DFT results

Within r2SCAN+D3(BJ), GaSBr (C2/m) is found to have a volume per atom of 26 Å^3/atom.
Within HISS, LaCaNaF6 (P3) (remark: without LO-TO splitting) is found to have a highest-frequency Γ mode without LO–TO splitting of 412 cm⁻¹.
Within GW (G0W0 from HSE06), CuHg2AlTe4 (I-4) is found to have a calculated lowest direct bandgap of 0.979 eV.
Within PET-OMAD-S (machine-learned potential), Al4Hg3ZnSr2 (Amm2) is found to have a transverse wave speed cT in a polycrystalline solid of 1.990 km/s and a Debye temperature derived from elastic moduli of 235.4 K.